{"formula": "GaHg2AgSe4", "sg": "I-42m", "xc": "PBEsol", "lowest optical phonon at the zone centre (negative if imaginary) [cm⁻¹]": 21.84}
{"formula": "HfSn2S6", "sg": "R-3", "case": "at 0.5 GPa", "xc": "HSE06+D3(BJ)", "lowest optical phonon at the zone centre (negative if imaginary) [cm⁻¹]": 38.11}
{"formula": "ordered Sn0.6Si0.3Ge0.1", "sg": "R3m", "case": "pressurized to 6 GPa", "xc": "r2SCAN", "lowest optical phonon at the zone centre (negative if imaginary) [cm⁻¹]": 26.56}
{"formula": "K3FrBr4", "sg": "Cmmm", "xc": "PBEsol+D4+SOC", "lowest optical phonon at the zone centre (negative if imaginary) [cm⁻¹]": 29.92}